Formula & Symmetry & Functional & Remark & Highest phonon wavenumber at q = 0 (without LO–TO splitting) [cm⁻¹] \\
\hline
ordered Na$_{0.5}$Li$_{0.5}$NbBr$_6$ & Pc & MACE-MPA-0+D3(BJ) (machine-learned potential) & without LO-TO splitting & 280 \\